First-principles data

monoclinic HfO2 [P21/c], N on O's site, threefold O site, charge +4, 1 unpaired electron, N relaxed off the site, like an interstitial beside a vacancy
functional: HSE06
N–O distance (4th nearest O among the neighbors of N and of its original site): 2.80 Å
N–O stretching force constant for the 4th nearest O among the neighbors of N and of its initial site: 1.2 eV/Å²
N–O distance (5th nearest O among the neighbors of N and of its original site): 2.81 Å
N–O stretching force constant for the 5th nearest O among the neighbors of N and of its initial site: 0.1 eV/Å²

β-Ga$_{2}$O$_{3}$ [C2/m], interstitial N atom (N$_\text{i}$), neutral, 1 unpaired electron
functional: r2SCAN
nearest-neighbor N–O distance: 1.34 Å
radial force constant of the shortest N–O pair: 39.7 eV/Å²
nearest-neighbor N–Ga distance: 1.89 Å
radial force constant of the shortest N–Ga pair: 14.6 eV/Å²
d(N–Ga) for the 2nd closest Ga atom: 1.94 Å
bond-stretching force constant between nitrogen and its 2nd closest gallium atom: 11.4 eV/Å²